Within GGA-PBEsol, a film with its surfaces parallel to the (0001) planes of Al2Cu2Ni (about 10 Å thick (on the ordered crystal's own axes), with Mg for the outermost Al) is found to have a density of states within about 0.2 eV of the Fermi level of 0.625 states/eV per atom. Within v2-sregTM, tetragonal Cu2Ni5Ti (No. 139) is found to have a density of states within about 0.2 eV of the Fermi level of 0.703 states/eV per atom. The (101) surface of TiTa (P4/mmm) (10.3 Å film) was studied in WC, where its density of states within about 0.2 eV of the Fermi level equals 1.602 states/eV per atom. Within optB86b-vdW, a (110) film of ScPt2In (about 7 Å thick, with Al for the outermost In) (remark: doubtful) is found to have a density of states within about 0.2 eV of the Fermi level of 0.366 states/eV per atom. Within GGA-PBEsol, a film with its surfaces parallel to the (100) planes of CuAgBaSb2 (about 7 Å thick (on the ordered crystal's own axes)) is found to have a density of states within about 0.2 eV of the Fermi level of 0.443 states/eV per atom. Ta7Nb (I4/mmm) was studied in r2SCAN+SOC, where its density of states within about 0.2 eV of the Fermi level equals 1.337 states/eV per atom. ZrPo (P63/mmc) was studied in GGA-PBEsol, where its density of states within about 0.2 eV of the Fermi level equals 0.328 states/eV per atom. Within DFT-LDA, the (10-10) surface of HfCoAl (P-62m) (5.9 Å film) (remark: doubtful) is found to have a density of states within about 0.2 eV of the Fermi level of 0.878 states/eV per atom.